Simulation summary

RaF2 in Fm-3m, (311) surface, 9.5 Å film
functional: HISS
calculated smallest direct gap: 7.093 eV

CaMg$_{2}$Pt in Pnma, In$_\text{Mg}$ center, 1 in every 16 substituted
functional: r²SCAN
N(E) within ~0.4 eV of E$_{F}$: 0.450 states/eV per atom